Calculated properties

Q: What does r²SCAN give for KZn4P3 in P4/mmm?
A: The density ρ is 4.09 g/cm^3, the formation energy with respect to competing phases is 11 meV/atom and the cohesive energy E$_c$ is 2.51 eV atom⁻¹.

Q: What does r²SCAN give for CoSn$_2$ in #140?
A: The density ρ is 9.03 g/cm^3, the formation energy with respect to competing phases is 116 meV/atom, the cohesive energy E$_c$ is 3.60 eV atom⁻¹ and the electronic density of states at the Fermi level N(E$_F$) is 0.29 per eV per atom.

Task: estimate the r²SCAN result for TiMnGa$_2$ in #139.
Answer: largest atomic magnetic moment 3.36 μ_B, saturation magnetization 0.00 T, magnitude of the spin polarization at the Fermi level 0.00 % and energy of the lowest non-ferromagnetic order relative to the ferromagnetic state -123 meV per magnetic atom

Task: estimate the r²SCAN result for Ba4Mn3O10 in Cmce.
Answer: formation energy -2.7 eV atom⁻¹

Task: estimate the r²SCAN+rVV10 result for defect chalcopyrite ZnIn$_2$Se$_4$.
Answer: formation energy -0.7 eV atom⁻¹

Task: estimate the r²SCAN result for the Ba$_3$Al$_3$N$_5$(10$\bar{1}$) surface in #2.
Answer: specific surface energy 0.5 J/m²

Q: What does r²SCAN give for the ZrMoO$_5$(010) surface in #15?
A: The specific surface energy is 0.5 J/m².

Q: What does r²SCAN+rVV10 give for HfZr$_2$C$_3$ in #164?
A: The incompressibility is 239 GPa.

Task: estimate the the study of a defect (r²SCAN, against HSE06's band edges, with one trapped carrier's self-interaction removed) result for Zn on Ga's site in CdGaON in Pca21.
Answer: defect formation energy E$_f$ (E$_F$ at midgap, most favorable chemical potentials) 2.64 eV

Task: estimate the r²SCAN+rVV10 result for Pd5Cu3 in Cmmm.
Answer: density ρ 11.08 g/cm^3, formation energy with respect to competing phases 17 meV/atom, cohesive energy E$_c$ 4.40 eV atom⁻¹ and electronic density of states at the Fermi level N(E$_F$) 0.91 per eV per atom

Task: estimate the r²SCAN result for the ScHf$_5$N$_4$(100) surface in #12.
Answer: electron work function 3.5 eV

Q: What does r²SCAN+rVV10 give for SrAg2SiSe4 in I-42m?
A: The magnetic moment per atom is 0.0 μB per atom.